Sr2AsI (R-3m)
functional: HSE06 hybrid DFT
lattice constant a: 4.618 Å
lattice constant c: 23.60 Å
density: 4.311 g/cm³
mean distance to the nearest neighbour: 3.207 Å
shortest distance between two atoms: 3.085 Å

YFrO2 (P63/mmc)
functional: SCAN+rVV10
calculated widest gap near the Fermi level: 3.153 eV
calculated gap between filled and empty levels: 3.153 eV

Ga3AlAu2Cu2Ta16 (I422)
functional: PET-MAD-S 1.6 (machine-learned potential)
volume: 16.9 Å³/atom

SrCa2WN4 (Pmn21), neutral N vacancy (site 1 of 3), 32-atom cell, from the pure elements
functional: r2SCAN meta-GGA
formation energy: 3.70 eV

CrNb2Ti8Sb5 (C2), Sn incorporated on the Sb sublattice (SnSb) (next to 2 Nb and 8 Ti), substituted fraction x = 1/10
functional: r2SCAN meta-GGA
substitution energy: 0.58 eV

Cu5Ge (C2/m)
functional: HSE06 hybrid DFT
remark: doubtful: it includes the strain energy of another functional's geometry
formation energy: -0.01 eV/atom

Na4HF3 (Pm-3m), Ca incorporated on the Na sublattice (CaNa) (next to 4 F and 2 H), substituted fraction x = 1/16
functional: WC
remark: doubtful: it includes the strain energy of another functional's geometry
substitution energy: 0.94 eV

Ti2Cr2CN3 (R-3m), (11-20) surface, 5.9 Å film
functional: TASK
net magnetic moment: 0.66 μB/atom

Ca8As5S (I-4), neutral As vacancy (VAs) (site 2 of 2), 28-atom cell, chemical potentials of the pure elements
functional: HSE06 hybrid DFT
remark: doubtful: it includes the strain energy of another functional's geometry
formation energy: 1.27 eV

FGT (P63/mmc), neutral Fe vacancy (VFe) (10-fold site), 36-site supercell
functional: r2SCAN+D3(BJ)
density of states within about 0.4 eV of the Fermi level: 0.592 states/eV per atom
spin polarisation near the Fermi level: -18.21 %
net spin moment of the cell: 40.81 μB
largest spin moment on one atom: 2.940 μB

In2AgAsSe2 (I-4m2)
functional: PET-OMAD-S (machine-learned potential)
formation energy: -0.30 eV/atom

KNa2NiO2 (I4/mmm)
functional: r2SCAN meta-GGA
net magnetic moment: 0.17 μB/atom

TiMo3S6Se2 (Pm)
functional: HSE06+D3(BJ)
density of states within about 0.4 eV of the Fermi level: 0.200 states/eV per atom

In4Al3Sb7 (Cm)
functional: BLYP
calculated gap between filled and empty levels: 0.086 eV

Nb3Se4 (P63/m), Si incorporated on the Nb sublattice (SiNb), substituted fraction x = 1/12
functional: r2SCAN meta-GGA
density of states within about 0.4 eV of the Fermi level: 0.385 states/eV per atom

Hg2Cd2Se3Te (P1), Ga incorporated on the Hg sublattice (GaHg) (next to 2 Se and 2 Te), substituted fraction x = 1/8
functional: r2SCAN meta-GGA
lattice constant a: 4.434 Å
lattice constant b: 7.646 Å
lattice constant c: 7.654 Å
mean distance from the doped site to its 4 nearest neighbours: 2.541 Å
change in volume per atom: -0.311 %